DFT results

According to HSE06-D3(BJ)//r²SCAN+rVV10, the etch step (*N)2SiF2 + HCl(g) → (*N)SiClF2 + *NH (HCl breaking the Si-N back bond; once the site has reacted with 1 HF) on a-Si3N4 surface at coverages of 4.3 nm⁻² for NH2 and 4.3 nm⁻² for NH (central Si with r(Si–F) = 1.59, 1.61 Å and r(Si–N) = 1.73, 1.75 Å before reaction, scissile bond 1.73 Å, A_cell = 1.16 nm²) (remark: not checked against measurements; one patch of a glass that a learned potential made; one site of one small amorphous model; the surface is metastable, as it has a lower form) has a ΔE_ads prior to reaction (< 0 when bound) of -0.39 eV.

According to HSE06-D3(BJ)//r²SCAN+rVV10, the etch step (*Ge)2(*SiH)GeH + H2O(g) → (*Ge)2GeH(OH) + *SiH2 (H2O breaking the Ge-Si dimer bond) on Si0.5Ge0.5(100)-(2×1) slab with every dimer atom bonded to a single H (1.22 nm² supercell) (remark: not checked against measurements; one random arrangement of the alloy) has a ΔE_ads before reaction (negative if bound) of -0.23 eV and a reaction energy from the separated reactants to the product of 0.00 eV.

At the rev-vdW-DF2//r²SCAN+rVV10 level, the ligand transfer F* + GeCl4 → Cl* + GeFCl3, which hands Cl to a top Al atom (originally bonded to 5 F) on α-AlF3(01-12) at its fivefold-coordinated site (1.92 nm² supercell) (remark: not checked against measurements) shows a ΔE_ads before reaction (negative if bound) of -0.54 eV and a ΔE from separated reactants to adsorbed products, prior to desorption of -0.10 eV.

At the rev-vdW-DF2//r²SCAN+rVV10 level, the reaction NH3(g) → NH2* + H* (dissociative adsorption) at neighbouring atoms of two dimers in one row (bare Ge and bare Ge) on bare Ge(001)-2×1 surface (2.56 nm² supercell) (remark: not checked against measurements) shows an adsorption energy of the reactant before it reacts (negative values mean binding) of -1.01 eV and a reaction energy relative to the separated reactants of -0.48 eV.

At the rev-vdW-DF2//r²SCAN+rVV10 level, the reaction SiH3CH3(g) → SiH2CH3* + H* (dissociative adsorption; SiH2CH3 goes to the Sn atom and H to the Si atom) at the two atoms of one dimer (bare Si and bare Sn) on clean Si(001)-2×1 (2.36 nm² cell) (remark: not checked against measurements) shows an adsorption energy of the reactant before it reacts (negative values mean binding) of -0.56 eV and a best-site reaction energy, separated reactants to product (best of the sites found) of -1.47 eV.

At the ωB97M-V//r²SCAN+rVV10 level, the reaction Si-H* + Hf(NEtMe)4 → Si-Hf(NEtMe)3* + HNEtMe (ligand exchange on a hydrogen-ended surface) on dimerized Si(100)-(2×1), θ(H) = 1 ML, one H on every dimer atom (1.18 nm² supercell) (remark: not checked against measurements) shows an adsorption energy of the reactant before it reacts (negative values mean binding) of -0.99 eV, a ΔE_rxn from the separated reactants to the separated products of -0.06 eV, an E_rxn at the most stable site found (separated products vs. separated reactants) of -0.36 eV, an energy of the adsorbed products relative to the separated reactants, before desorption of -0.53 eV and an energy cost of desorbing the gaseous product from the surface of 0.47 eV.

According to RPBE//r²SCAN+rVV10, the etch step HCl(g) → Cl (on 3 Re) + H (on 3 Re) (HCl breaking its H-Cl bond) on bare Re(0001) (1.05 nm² cell) (remark: not checked against measurements) has a ΔE_ads before reaction (negative if bound) of 0.14 eV and a reaction energy from the separated reactants to the product of -1.64 eV.

According to RPBE//r²SCAN+rVV10, the reaction SiH3CH3(g) → SiH2CH3* + H* (dissociative adsorption) at the two atoms of one dimer (bare Si and bare Si) on clean Si(001)-2×1 with one Sb atom just underneath the site (2.36 nm² supercell) (remark: not checked against measurements) has an adsorption energy of the reactant before it reacts (negative values mean binding) of -0.03 eV and a reaction energy relative to the separated reactants of -1.50 eV.

At the HSE06-D3(BJ)//r²SCAN+rVV10 with a ωB97M-V cluster correction level, the etch step (*O)2SiCl2 + HCl(g) → (*O)SiCl3 + *OH (HCl breaking the Si-O back bond; once the site has reacted with 1 HCl) on amorphous SiO2 with 4.1 OH per nm² (at the Si that starts bonded to O at 1.60, O at 1.61, Cl at 2.03 and Cl at 2.04 Å, whose 1.61 Å bond breaks, 1.45 nm² cell) (remark: not checked against measurements; one patch of a glass that a learned potential made; one site of one small amorphous model; the surface is metastable, as it has a lower form) shows a ΔE_ads prior to reaction (< 0 when bound) of -0.43 eV and a reaction energy from separated reactants to product of -0.07 eV.

At the HSE06-D3(BJ)//r²SCAN+rVV10 level, the reaction O-H* + Hf(NEtMe)4 → O-Hf(NEtMe)3* + HNEtMe (first ligand exchange) on hydroxylated α-Al2O3(0001), with 5.1 terminal OH and 5.1 bridging OH per nm² (1.37 nm² supercell) (remark: not checked against measurements) shows an adsorption energy of the reactant before it reacts (negative values mean binding) of -0.99 eV, a ΔE_rxn from the separated reactants to the separated products of -1.56 eV, an E_rxn at the most stable site found (separated products vs. separated reactants) of -1.67 eV, an energy of the adsorbed products relative to the separated reactants, before desorption of -1.98 eV and an energy cost of desorbing the gaseous product from the surface of 0.42 eV.

According to HSE06-D3(BJ)//r²SCAN+rVV10, the reaction Ga(CH3)3(g) + H* → Ga(CH3)2* + CH4(g) (exchange with a surface group; the molecule's C atom bonds to the surface group's H atom, and the rest of the molecule stays on the surface) at a surface N adatom on AlN(0001)-2×2, N adatom structure, H-covered (1.00 nm² supercell) (remark: not checked against measurements) has an adsorption energy of the reactant before it reacts (negative values mean binding) of -1.20 eV, a ΔE_rxn from the separated reactants to the separated products of -1.04 eV, an energy of the adsorbed products relative to the separated reactants, before desorption of -1.34 eV and an energy cost of desorbing the gaseous product from the surface of 0.29 eV.

According to RPBE//r²SCAN+rVV10, the reaction PH3(g) → PH2* + H* (dissociative adsorption; PH2 goes to the Ga atom and H to the As atom) at the two atoms of one dimer (bare Ga and bare As) on bare GaAs(001)-c(4×4)α (site: central dimer of a block, cell area: 1.28 nm²) (remark: not checked against measurements) has an adsorption energy of the reactant before it reacts (negative values mean binding) of -0.26 eV and a reaction energy relative to the separated reactants of 0.01 eV.

At the HSE06-D3(BJ)//r²SCAN+rVV10 level, the reaction OH* + aniline → NHPh* + H2O (surface group's replacement) on hydroxylated monoclinic ZrO2(-111) with 4.5 bridging OH/nm² (1.33 nm² supercell) (remark: not checked against measurements) shows an adsorption energy of the reactant before it reacts (negative values mean binding) of -1.57 eV.

According to ωB97M-V//r²SCAN+rVV10, the reaction Si-H* + Hf(NMe2)4 → Si-Hf(NMe2)3* + HNMe2 (ligand exchange on a hydrogen-ended surface) on 4H-SiC(0001), with one H on each top Si atom (0.98 nm² supercell) (remark: not checked against measurements; on the hexagonally stacked one of this polytype's two terraces) has an adsorption energy of the reactant before it reacts (negative values mean binding) of -0.75 eV and a ΔE_rxn from the separated reactants to the separated products of 0.16 eV.

At the RPBE//r²SCAN+rVV10 level, the reaction SiHCl3(g) → SiHCl2* + Cl* (dissociative adsorption; SiHCl2 goes to the P atom and Cl to the Si atom) at the two atoms of one dimer (bare Si and bare P) on H-terminated Si(001)-(2×1) except at the reaction site (2.36 nm² supercell) (remark: not checked against measurements) shows an adsorption energy of the reactant before it reacts (negative values mean binding) of 0.26 eV and a reaction energy relative to the separated reactants of 0.26 eV.

According to HSE06-D3(BJ)//r²SCAN+rVV10, the reaction NH3(g) + CH3* → NH2* + CH4(g) (exchange with a surface group; the molecule's H atom bonds to the surface group's C atom, and the rest of the molecule stays on the surface) at a surface Al atom next to N on otherwise adsorbate-free GaN(10-10) surface (adjacent N-H group, surface supercell of 1.32 nm²) (remark: not checked against measurements) has an adsorption energy of the reactant before it reacts (negative values mean binding) of -1.71 eV, a ΔE_rxn from the separated reactants to the separated products of -0.78 eV, an energy of the adsorbed products relative to the separated reactants, before desorption of -1.07 eV and an energy cost of desorbing the gaseous product from the surface of 0.29 eV.